First-principles data

GGA-PBEsol predicts that Nb3TiC2Ge2 [P3m1] has an electron-phonon resistivity at 300 K of 27 μΩ cm.
PET-OMAD-S (machine-learned potential) gives YInSe2 [R-3m] a cell volume per atom of 27 Å3/atom.
HSE gives Ti5AgAl4 [P4/mmm] a D(E) averaged from about 0.2 eV below to about 0.2 eV above EF of 0.587 states/eV per atom.
r2SCAN+D3(BJ) predicts that MgBi2Te4 [R-3m] has a calculated E_gap of 1.0 eV.
rVV10 gives Hf2VSSe5 [P3m1] a magnetization M of 0.1 μB per atom.
rVV10 predicts that C3IN [P21/m] (remark: without LO-TO splitting) has a highest-frequency Γ mode without LO–TO splitting of 2210 cm^-1.
HSE gives Rb6Te2SeS [P3] (remark: doubtful: it includes the strain energy of another functional's geometry) a formation energy of -1.1 eV/atom.
Experimentally, unstrained WO3 (P21/c) has a smallest direct gap of 3.5 eV (direct optical gap, photoelectrochemical). HSE gives tungsten(VI) oxide [Pm-3m] (+3.6% biaxial strain parallel to (111)) a calculated minimum vertical band gap of 2.508 eV, an E_strained − E_unstrained of 36.02 meV atom⁻¹ and an average of the two in-plane principal stresses (tension taken as positive) of 11.76 GPa.
r²SCAN predicts that CaZrN2 [R-3m] (+0.5% biaxial strain parallel to (0001)) has an out-of-plane strain ε⊥ for the (0001) orientation of -0.208 %.
PBEsol+SOC predicts that Fe2RuAl3 [P4/mmm] has a calculated E_gap of 0.0 eV.
optB88-vdW gives BaWF6 [R-3m] (lattice fixed to that of BaPbF6) (remark: doubtful: a missing or small moment may come from starting with too little spin, or none) a calculated E_gap of 0.0 eV.
GGA-PBEsol predicts that GeSi3 [C2/m] has a cell volume per atom of 21 Å3/atom.
MACE-MPA-0 (machine-learned potential) predicts that Ba2AlAu [Amm2] has a lowest q = 0 optical phonon frequency ν_opt (minus sign if imaginary) of 24.24 cm^-1.
r²SCAN predicts that VFeBi [P63/mmc] (remark: doubtful) has a spin polarisation near the Fermi level of -5.38 % and a maximum site-projected spin moment of 2.506 μ_B.
GGA-PBEsol predicts that MnFeGa2 [P4/mmm] has a cell volume per atom of 12 Å3/atom.
HSE gives Mg3PtPd2 [P4/mmm] a cell volume per atom of 16 Å3/atom.